formula; symmetry; case; theory; remark; result
removal of one oxygen atom from an isolated LuOCl molecule to leave LuCl; -; -; PBE0-D3(BJ)//ωB97X-D3(BJ); not checked against measurements; bond dissociation energy at 0 K 5.54 eV
free pair of neutral aluminum and manganese atoms; -; lowest electronic state found, spin-unrestricted; scalar-relativistic r²SCAN; spin-contaminated, so the true ground state's may differ; "number of unpaired electrons (nα − nβ) at r = 0.8 Å 0.00; number of unpaired electrons (nα − nβ) at r = 1.6 Å 4; number of unpaired electrons (nα − nβ) at r = 1.8 Å 4; number of unpaired electrons (nα − nβ) at r = 2 Å 4; number of unpaired electrons (nα − nβ) at r = 2.2 Å 4"
F-43m SiGe host with boron incorporated at 3.12% of the germanium lattice positions (7.3×10²⁰ cm⁻³); -; ordered alloy, periodic array of neutral dopants, at the undoped r2SCAN lattice, no spin-orbit coupling; TASK on r²SCAN geometries; the same calculation in HSE06 missed its lab check; theoretical change in the gap between the host-like VBM and CBM on doping -0.026 eV
GaAs; -; substitutional Sc impurity at the Ga site, neutral, 1e20 defects/cm³; r²SCAN + T-matrix and Boltzmann transport; this method missed its lab check; "mean defect scattering rate of 0.5 THz phonons 0.076 ns⁻¹; mean defect scattering rate of 1 THz phonons 1.6 ns⁻¹; mean defect scattering rate of 1.5 THz phonons 17 ns⁻¹; mean defect scattering rate of 2 THz phonons 83 ns⁻¹; mean defect scattering rate of 3 THz phonons 34 ns⁻¹; mean defect scattering rate of 4 THz phonons 3.2 ns⁻¹"
the gas-phase oxidative addition CuCl + CH3OH → CuH(CH3O)Cl; -; -; CCSD(T)//ωB97X-D3(BJ); "the same calculation in ωB97M-V missed its lab check on transition metals' reaction enthalpies; a large T1 diagnostic; a species has a lower, rearranged form; a species is a high-lying triplet, not what would really form"; enthalpy change from reactants to products at 298 K 232.6 kJ mol⁻¹
gas-phase dissociative electron attachment e⁻ + Mo(O)Et → MoEt + O⁻; -; -; r²SCAN-D4//ωB97X-D3(BJ); not checked against measurements; thermodynamic threshold (T = 0 K) 4.67 eV
Li₂PdH₂; I4/mmm; r2SCAN structure; r²SCAN+SOC + Boltzmann transport with a constant relaxation time; "the same calculation in r2SCAN missed its lab check on Hall coefficients for a constant mean free path; so anisotropic that a polycrystal's value can lie far from the mean"; "ordinary low-field Hall coefficient RH for B ∥ a at 295 K (negative for electrons) -4.25 ×10⁻¹⁰ m³/C; low-field ordinary RH (295 K, H ∥ c) -6.09 ×10⁻¹⁰ m³/C; directional mean of the ordinary Hall coefficient for ωcτ ≪ 1 at 295 K (RH < 0 for electrons) -4.87 ×10⁻¹⁰ m³/C"
Sc-substituted AlN (layered hexagonal, no buckling allowed, 25 cation% Sc in total, packed plane by plane into adjoining basal planes); -; stress-free, Al36Sc12N48 cell; DFT (PBEsol); -; "a-axis length 3.435 Å; c-axis lattice parameter 4.184 Å"
the reaction SiI3OC(CH3)(CHC(CH3)(O))* → acac* + SiI3* on Si-terminated IrSi(011) (axes b < a < c); -; acac: acetylacetonate; harmonic transition-state theory on r²SCAN+rVV10//rev-vdW-DF2; "the same calculation in rev-vdW-DF2 missed its lab check on barriers; a lower, chelated state may have been missed; only an estimate, as no saddle converged; further bonds break past the saddle"; "log10 of the forward rate constant in s⁻¹ at 200 °C 2.0; log10 of the forward rate constant in s⁻¹ at 300 °C 3.8; log10 of the forward rate constant in s⁻¹ at 400 °C 5.1"
the aqueous oxidation of the Si-Ge bond of SiH2(GeH3)-GeH3 (a cluster model of SiGe) by peracetic acid; -; 3 further explicit waters, etchant at 1 mol/L, one-step oxidation; PBE0-D3(BJ)/SMD//B3LYP-D4; "this method missed its lab check; ωB97M-V's barriers for Ge and SiGe are far above those from measured etch rates"; "largest free energy barrier at 25 °C measured from the reactants or any preceding minimum 104.9 kJ mol⁻¹; log10 of the Eyring rate constant per bond (s⁻¹) at 25 °C and 1 M etchant -5.6"
a proton bound to O at the 180° domain wall on (100) in tetragonal PbTiO3; -; with a and b clamped to SrTiO3, charge +1, defect at (0.5, 0.5, 0) of the non-polar parent's cell, one defect per 65 Å² of wall; r²SCAN on r²SCAN+rVV10 geometries; "not checked against measurements; uncorrected for its images' field, which can attract the wall"; "defect binding energy at the domain wall, where positive values favor binding 0.173 eV; magnitude of the energy change of the defect from one domain to the other 0.001 eV"
bare Mo(110) surface; -; "Ga atom (in C4H10Ga; bonded to 2 C, and to 4 Mo of the surface) of reacted GaEt3 (split into C4H10Ga (on Mo) and C2H5 (on Mo)), coverage 0.89 per nm²"; PBEsol ΔSCF on r²SCAN+rVV10 geometries; "its lab check passed, but had no case like this; its calibration, in a metal, may not carry over; other products may be lower"; Ga 2p3/2 binding energy (referenced to the Fermi level, calibrated to one measured line) 1116.00 eV
overall reaction Ni(CO)₄(g) + 4 SiH₃Cl(g) = NiSi₂(s) + 2 SiCl₂(g) + 4 CO(g) + 6 H₂(g); -; -; ωB97M(2) with measured sublimation enthalpies and rev-vdW-DF2's formation energy of the solid; the same calculation in ωB97M-V missed its lab check; change in enthalpy on reaction, ΔH, at 298 K 5.50 eV
Mo(110)/w-Al₀.₆₇Sc₀.₃₃N(0001)/Mo(110) capacitor in short circuit; -; 8 cation planes thick, ordered alloy with zigzag chains of the rarer cation, bcc Mo strained to fit the film, abrupt single-domain model, with 2/3 N added for each outermost cation at its top interface, polarized away from the top interface; PBEsol with a finer k-mesh on r²SCAN+rVV10 geometries; "not checked against measurements; an electrode reconstructed; includes any change in the interface's reconstruction"; formation energy with respect to the stoichiometric interface and N₂ at 0 K, without corrections -0.72 eV per N added
cubic Y2O3; Ia-3; F on O's site next to interstitial H, in its lowest form at each charge; HSE06 hybrid DFT; not checked against measurements; "P_min (q = 0), lowest principal value of the elastic dipole tensor Pij (P > 0 for expansion) 2.8 eV; intermediate principal elastic dipole component, charge 0 (sign convention: positive = expansive) 3.5 eV; maximum eigenvalue of the elastic dipole tensor Pij for q = 0 (positive = expansive) 4.9 eV"
SiC; P6₃mc; substitutional V on the Si site at the (6,2) double Shockley stacking fault on the (0001) plane, 4H polytype, Zhdanov numbers counted towards the Si face, charge +1, relative to its cubic site in the bulk on the polar fault's lower-energy side; PBEsol on rescaled r²SCAN geometries (VASP); "not checked against measurements; uncertain by about 0.01 eV from the potential step across the fault"; "relative energy of the site in a cubic-stacked layer 0.9 Å from the fault centre towards the anion-terminated face 0.058 eV; site energy at 1.6 Å from the fault center toward the cation face (cubic stacking) 0.117 eV; relative energy of the site in a cubic-stacked layer 3.5 Å from the fault centre towards the anion-terminated face 0.017 eV"
InGaZnO₄ in the amorphous state; -; O atom (of those within 4 Å) whose 1s level changes most at an O vacancy (charge 0); r²SCAN with half a core hole; "such values missed their lab check; a learned potential made the glass; some sites may ionize in a larger cell; some sites include a lasting rearrangement of the glass"; "defect-induced shift of the O K-edge XANES centroid for the same atom (mean of the 6 sites with 2 In + 1 Ga coordination) 0.04 eV; shift of the centroid of the O K-edge absorption (relative to the same atom without the defect, mean over the 8 sites where it's bonded to 2 In, 1 Ga and 1 Zn) -0.08 eV; defect-induced shift of the O K-edge XANES centroid for the same atom (mean of the 3 sites with 2 In + 2 Zn coordination) -0.13 eV; defect-induced shift of the O K-edge XANES centroid for the same atom (mean of the 3 sites with 3 In + 1 Ga coordination) -0.27 eV; defect-induced shift of the O K-edge XANES centroid for the same atom (mean of the 4 sites with 1 In + 2 Ga coordination) -0.11 eV; shift of the centroid of the O K-edge absorption (relative to the same atom without the defect, mean over the 7 sites where it's bonded to 1 In, 1 Ga and 1 Zn) -0.11 eV"
CH₄ adsorbate on a clean NiSi(010) substrate, space group Pnma (No. 62, standard setting), b shortest; -; coverage 0.89 per nm², intact; r²SCAN+rVV10; "not checked against measurements; the thin slab distorts; the surface is metastable, as it has a lower form"; energy of adsorption, negative when adsorption is favorable -0.19 eV
GaP; F4̄3m; manganese on a gallium site at an antiphase domain boundary lying on (110), after sliding sideways from the ideal structure, charge -1; HSE06 on r²SCAN geometries (VASP); "not checked against measurements; the reference site may not be converged"; "segregation energy at the site closest to the fault plane (negative = bound) 0.529 eV; minimum segregation energy among sites near the fault, negative if attractive -0.133 eV"
Pt5Bi8I3; C2/m; r2SCAN structure, axes b < c < a; HSE06 hybrid DFT; without dispersion, so weakly bound layers or chains may lie too far apart; ρλ (constant λ, from direction-averaged σ) 51.0 ×10⁻¹⁶ Ω m²
surface reaction O₃_ads → O₂_ads + O_ads on single-crystal Ni(111); -; -; rev-vdW-DF2; "this method missed its lab check; it probably has a faster way to split; no saddle, as the path falls straight to the products"; highest energy on the proposed pathway, relative to the vapour-phase reactant -2.48 eV
amorphous 4:2:3 indium-gallium-zinc oxide; -; O atom (bonded to 2 In and 1 Ga at 1.87 to 2.22 Å), defect-free, quenched sample 1; HSE06 on r²SCAN geometries; "such values missed their lab check; a learned potential made the glass"; electric quadrupole coupling constant C_Q of the O-17 nucleus 2.19 MHz
gaseous GeCl2(NEtMe)⁻; -; singlet, anion of: dichloro(ethylmethylamido)germanium; ωB97X-D3(BJ); -; "shortest centre–ligand Ge–Cl bond distance 2.309 Å; longest Ge–Cl distance from the central atom to a ligand 2.361 Å; distance between the germanium and nitrogen atoms 1.889 Å; Cl-Ge-Cl bond angle 95 degrees; smallest Cl–Ge–N bond angle 96 degrees; maximum bond angle θ(Cl-Ge-N) 98 degrees"
free pair of neutral manganese and selenium atoms; -; lowest electronic state found, the interaction energy over the bare nuclei's repulsion; scalar-relativistic r²SCAN; not checked against measurements; screening function at r = 2 Å -0.000489
amorphous 3:1:2 indium-gallium-zinc oxide; -; "In atom (with a share of the trapped electrons; neighbours O at 2.16, 2.23, 2.24, 2.31 and 2.34 Å; nearest metal In at 2.96 Å; 2.6 Å from the defect) at interstitial H (charge -1; as a hydroxyl; nearest metals Zn at 2.4 Å, Zn at 2.4 Å, In at 2.6 Å, In at 2.7 Å and In at 2.9 Å)"; r2SCAN meta-GGA; "not checked against measurements; a learned potential made the glass; the structure isn't a minimum in HSE06; it may ionize in a larger cell; metals trap two of the electrons, and in HSE06 such forms are almost never as stable as charge +1; includes a lasting rearrangement of the glass; without the cell's charged background, about 0.2 eV higher per unit of positive charge; with the core hole its sign may differ"; "In 1s binding energy shift without final-state effects, relative to the In average in the defect-free film 0.50 eV; defect-induced initial-state shift in the In 1s binding energy of the same atom 0.17 eV"
CoAl; Pm-3m; B trapped at a vacancy of Co, B next to 8 Al and 6 Co, including the vacancy's formation, B taken from B2H6 with release of H2, removed Co referred to the pure element; r2SCAN meta-GGA; "not checked against measurements; run without spin, though r2SCAN would give the crystal moments"; "solution energy without ZPE correction 3.14 eV; dissolution energy including zero-point vibrational energy 2.75 eV"
breaking of the Si-N bond of the SiN_x model cluster Si(NHSiH₃)F₂-NHSiH₃ by the HF/H₃O⁺ pair in water; -; 3 further explicit waters, etchant at 1 mol/L, its parts already together, associative path; PBE0-D3(BJ)/SMD//B3LYP-D4; "this method missed its lab check; ωB97M-V's Si-N barriers are far below those from measured etch rates"; "largest free energy barrier at 25 °C measured from the reactants or any preceding minimum 48.3 kJ mol⁻¹; log10 of the per-bond transition state theory rate in s⁻¹ at 25 °C with 1 M preformed etchant complex 4.3"
hydroxylated α-cristobalite SiO₂(101) (single silanols, 4.9 OH/nm²); -; "C atom (in C8H21HfN2; bonded to 3 H and C; one of 4 alike) of the adsorbed product of the step O-Hf(NEt2)3* → O-HfH(NEt2)2* + EtN=CHMe (earlier: Hf(NEt2)4 binds at O-H and loses NEt2 as HNEt2), coverage 0.61 per nm²"; r²SCAN+rVV10; the product may have lower forms; "carbon–hydrogen bond length 1.09 Å; C–C bond length 1.53 Å; vertical position with respect to the top non-H surface atom prior to adsorption 4.9 Å"
H-terminated Ge(001)-(2×1); -; reaction H* + H* → H2(g) (recombinative desorption) with one atom from each of two neighbouring top atoms that aren't dimerised (GeH-H and GeH-H), 2.56 nm² cell; r²SCAN+rVV10; -; "ZPE correction to the barrier -0.14 eV; change in the reaction energy on including ZPE, with the products fully separated -0.13 eV"
pristine W(110); -; "reaction AlMe3 → AlMe2* + Me* (AlMe3 = trimethylaluminium) at a full inhibitor layer of acetic acid (bound by AcOH → C2H3O2* + ½ H2; 7.4 per nm²), less one molecule per cell,, 1.48 nm² cell"; rev-vdW-DF2//r²SCAN+rVV10; "not checked against measurements; from a constrained structure, not a true saddle; the inhibitors move aside, over an unknown barrier; the true top may be higher"; "TS energy relative to separated reactants 1.46 eV; barrier height measured from the adsorbed state 1.46 eV"
aqueous conversion of [Ta(C2O4)(OH)4]⁻ (distorted octahedral, singlet, ligand bound by 2 carboxyl O) to [Ta(C2O4)(OH)4(H2O)]⁻ (pentagonal bipyramidal, singlet, ligand bound by 2 carboxyl O); -; "balanced by liquid water; ligand, in any protonation state: oxalate"; LC-ωPBE-D3(BJ)/SMD//B3LYP-D4 with no outer waters; not checked against measurements; standard ΔG at 25 °C 32.4 kJ mol⁻¹
threefold-coordinated Si with a dangling bond and three Si neighbours near the interface of SiO₂ with Si₀.₇₅Ge₀.₂₅(001) pseudomorphically strained to Si; -; 0.8 Å into the Si0.75Ge0.25 from interface 2, total charge -1, reaction: Si-H + H in a bond of the channel → bare Si + H2; HISS + transition-state theory with a kT/h prefactor; "one path at one site in one model; the bonds that change differ from those named; the products have a lower arrangement; the same calculation in HSE06 missed its lab check"; "log10(k_reverse [s⁻¹]) at 125 °C, incl. ZPE 6.3; log10(k_reverse [s⁻¹]) at 400 °C, incl. ZPE 9.2"